Computed values

Within DD-RSH-CAM, an interstitial gold atom (Au_i) in rhombohedral perovskite AlLaO3 (remark: a further charge may be stable; a lower state may be missing; this method missed its lab check) is found to have a highest stable charge of 3 e.
Within HSE06, Ru on Si's site in Si2CN4 (space group Aea2) (remark: a further charge may be stable) is found to have a highest stable charge of 1 e.
Within DD-RSH-CAM, Gd on Mg's site in MgZnO2 (space group Pmc21) (an ordered alloy) (remark: a further charge may be stable; this method missed its lab check) is found to have a highest stable charge of 1 e and a lowest stable charge of 0.00 e.
Gallium-site platinum (PtGa) in luzonite-type AlGa3As4 (ordered phase of the alloy) was studied in HSE06, where its highest stable charge equals 1 e and its lowest stable charge equals -2 e.
Within HSE06, phosphorus-site carbon (CP) in indium aluminum phosphide (InAl3P4) (space group P-43m) (ordered phase of the alloy) (remark: not checked against measurements) is found to have a highest stable charge of 0.00 e and a lowest stable charge of -1 e.
An interstitial silver atom (Ag_i) in cubic BP was studied in r2SCAN with HSE06 band edges (remark: a lower state may be missing), where its highest stable charge equals 1 e and its lowest stable charge equals 0.00 e.
Mn on Al's site in InAlP2 (space group P-4m2) was studied in HSE06 (remark: this method missed its lab check), where its highest stable charge equals 0.00 e and its lowest stable charge equals -1 e.
Cd on In's site in wurtzite InN (space group P63mc) was studied in r2SCAN with HSE06 band edges (remark: a further charge may be stable; this method missed its lab check), where its highest stable charge equals 0.00 e and its lowest stable charge equals -1 e.
Yttrium-site bismuth (BiY) in trigonal YOF was studied in DD-RSH-CAM (remark: a further charge may be stable; the carriers may be the host's own; a charge may not be stable), where its highest stable charge equals 2 e.
Within r2SCAN with HSE06 band edges, zinc-site barium (BaZn) in magnesium zinc selenide (MgZn3Se4) (space group P-43m) (ordered phase of the alloy) (remark: a further charge may be stable) is found to have a highest stable charge of 1 e and a lowest stable charge of 0.00 e.
Germanium-site indium (InGe) in Ge4Se3S (space group P-1) (at the 2i position of the ordered alloy, a site surrounded by 1 S and 2 Se atoms at 2.53 Å on average) was studied in r2SCAN+rVV10 with HSE06 band edges (remark: a further charge may be stable; this method missed its lab check), where its highest stable charge equals 0.00 e and its lowest stable charge equals -1 e.
Within DD-RSH-CAM, germanium-site copper (CuGe) in cristobalite-like GeSe2 (space group I-42d) (remark: a charge may not be stable; this method missed its lab check) is found to have a highest stable charge of 3 e.
Within r2SCAN with HSE06 band edges, an interstitial gold atom (Au_i) in zircon-type HfSiO4 (remark: a further charge may be stable; a lower state may be missing; the carriers may be the host's own) is found to have a highest stable charge of 3 e and a lowest stable charge of -1 e.
Within r2SCAN+rVV10 with HSE06 band edges, an interstitial molybdenum atom (Mo_i) in Bi3SbTe6 (space group R-3m) (ordered phase of the alloy) (remark: a lower state may be missing; this method missed its lab check) is found to have a highest stable charge of 3 e and a lowest stable charge of 0.00 e.
Within HSE06, zinc-site rhenium (ReZn) in zinc-blende ZnS (remark: a charge may not be stable) is found to have a highest stable charge of 3 e and a lowest stable charge of -1 e.
Strontium-site hafnium (HfSr) in ferroelectric Ta2Bi2SrO9 was studied in DD-RSH-CAM (remark: a further charge may be stable), where its highest stable charge equals 2 e and its lowest stable charge equals 0.00 e.
Within r2SCAN with HSE06 band edges, aluminum-site iron (FeAl) in CuAu-I AlGaAs2 (ordered phase of the alloy) (remark: this method missed its lab check) is found to have a highest stable charge of 0.00 e and a lowest stable charge of -1 e.
Interstitial B in galena (PbS) (space group Fm-3m) was studied in DD-RSH-CAM (remark: a lower state may be missing; this method missed its lab check), where its highest stable charge equals 3 e and its lowest stable charge equals 0.00 e.
Zinc-site erbium (ErZn) in zinc selenide (ZnSe) was studied in HSE06 (remark: this method missed its lab check), where its highest stable charge equals 1 e and its lowest stable charge equals 0.00 e.
Magnesium-site rhenium (ReMg) in magnesium cadmium telluride (Mg3CdTe4) (space group P-43m) (ordered phase of the alloy) was studied in HSE06, where its highest stable charge equals 2 e and its lowest stable charge equals 0.00 e.
Within DD-RSH-CAM, an interstitial magnesium atom (Mg_i) in Al8SbAs7 (space group F-43m) (ordered phase of the alloy) (remark: a lower state may be missing; this method missed its lab check) is found to have a highest stable charge of 2 e.
Within HSE06, antimony-site strontium (SrSb) in stibnite Sb2S3 (space group Pnma) (substitutional on Wyckoff letter c (multiplicity 4), sulfur coordination number 6, mean neighbour distance 2.84 Å) (remark: not checked against measurements) is found to have a highest stable charge of 1 e and a lowest stable charge of -1 e.
Within r2SCAN with HSE06 band edges, an interstitial manganese atom (Mn_i) in zinc-blende AlP (space group F-43m) (remark: a lower state may be missing) is found to have a highest stable charge of 2 e and a lowest stable charge of 0.00 e.
Within DD-RSH-CAM, an interstitial titanium atom (Ti_i) in dysprosium oxide (Dy2O3) (space group Ia-3) (remark: a lower state may be missing; a further charge may be stable; this method missed its lab check) is found to have a highest stable charge of 4 e and a lowest stable charge of -2 e.